crystal	symmetry	case	functional	remark	result
HgCoC₄N₄S₄	C2	neutral Hᵢ defect, simulation box of 28 atoms	HSE06	-	theoretical largest eigenvalue gap in the neighborhood of the Fermi level 1.800 eV; theoretical electronic gap between occupied and empty levels 1.800 eV; net spin magnetization integrated over the cell 5 Bohr magnetons; max. atomic spin moment ms 2.657 Bohr magnetons
Y₂Ni₄CuP₃	P4̄m2	neutral Vac_P defect (4-fold site), simulation box of 40 atoms	r²SCAN+rVV10	-	density of states within about 0.4 eV of the Fermi energy 0.564 states/eV per atom
Ti5P3	P63/mcm	Ta substituting for Ti (5-fold site), 1 in 20	r2SCAN	-	substitution energy E_sub 0.79 eV
LaNiP	P6₃/mmc	Zn_Ni defect, 1/12 substitution	HSE06	doubtful: it includes the strain energy of another functional's geometry	substitution energy E_sub 0.79 eV